Simulation summary

At the PBEsol level, the band of the rock of CH3 bonded to N (the 2nd highest in wavenumber of 3 such; one mode per cell) at the reacting site after the step SiMe2(NMe2)2 → SiMe2(NMe2)* + NMe2* on clean monoclinic HfO₂(1̄11) surface (supercell cross-section 1.3 nm²) (remark: not checked against measurements; the product may have lower forms; rough, from few k-points) shows an infrared band strength per cell, summed over the two in-plane axes of 10 km/mol.
According to rev-vdW-DF2, the band of the antisymmetric deformation of CH3 bonded to C (4 modes per cell) at the reacting site after the step Ru(dmbd)(CO)3 → Ru(dmbd)(CO)2* + CO (dmbd = 2,3-dimethylbutadiene) on (0001) face of beta-Si₃N₄ carrying 6.0 NH₂ sites and 6.0 NH sites per nm² (supercell cross-section 1.5 nm²) (remark: not checked against measurements; the product may have lower forms) has an IR intensity per cell with the field normal to the surface of 8.0 km/mol.
At the r²SCAN+rVV10 level, the band of the O-H stretch of OH bonded to Ga and Si (one mode per cell) at the reacting site after the step O-SiH2(NHtBu)* + H2O → O-SiH2(OH)* + tBuNH2 (earlier: SiH2(NHtBu)2 binds at O-H and loses NHtBu as tBuNH2) on amorphous InGaZnO₄ with a surface OH density of 6.9 nm⁻² (supercell cross-section 1.2 nm²) (remark: not checked against measurements; one small patch, and a learned potential made the glass; the product may have lower forms) shows an IR intensity per cell with the field normal to the surface of 36 km/mol.
According to rev-vdW-DF2, the band of the Si-O stretch of OH bonded to Si (mixed with the bend of OH bonded to Si; the lower in wavenumber of 2 such; one mode per cell) at the reacting site after the step O-H* + MoCl5 → O-MoCl4* + HCl on α-cristobalite SiO₂(101) surface with 4.9 single silanol groups per nm² (supercell cross-section 1.6 nm²) (remark: not checked against measurements; the product may have lower forms) has an IR intensity per cell with the field normal to the surface of 10 km/mol.
According to PBEsol, the band of the bend of SiH bonded to three Si (4 modes per cell) beside the reacting site before the step AsH3(g) → AsH2* + H* (at two bonded surface atoms (bare Si and bare Si)) on otherwise H-terminated Si(110) (supercell cross-section 1.3 nm²) (remark: not checked against measurements; rough, from few k-points) has an infrared band strength per cell, summed over the two in-plane axes of 1100 km/mol.
According to PBEsol, the band of the antisymmetric C-H stretch of CH2 bonded to C and N (the higher in wavenumber of 2 such; 2 modes per cell) at the reacting site after the step Hf(NEtMe)4 → Hf(NEtMe)3* + NEtMe* on bare Ge(100), with buckled dimers (p(2×2)) (1.3 nm² cell) (remark: not checked against measurements; another conformer than in r2SCAN+rVV10; the product may have lower forms) has an IR intensity per cell with the field normal to the surface of 3.6 km/mol.
At the rev-vdW-DF2 level, the band of the C-H stretch of CH3 bonded to C (the higher in wavenumber of 2 such; one mode per cell) at the reacting site after the step Pt(MeCp)Me3 → Pt(MeCp)Me2* + Me* on bare Ir(111) (1.0 nm² cell) (remark: not checked against measurements; other bonds also changed, which the equation doesn't show; the product may have lower forms) shows an IR intensity per cell with the field normal to the surface of 3.1 km/mol.
According to rev-vdW-DF2, the band of the rock of CH3 bonded to Al and Ru (the lower in wavenumber of 2 such; one mode per cell) at the reacting site after the step AlMe3 → AlMe2* + Me* on Ru(0001) (clean) (supercell cross-section 1.0 nm²) (remark: not checked against measurements; the product may have lower forms) has an IR intensity per cell with the field normal to the surface of 3.1 km/mol.